Computed values

Ni3Sb2As2 (space group P21/c) by PET-OMat-S (machine-learned potential) => formation energy from the elements -0.2 eV atom⁻¹
Ta3Ir3RuAl (space group I4/mmm) by PET-OMat-S (machine-learned potential) => formation energy from the elements -0.6 eV atom⁻¹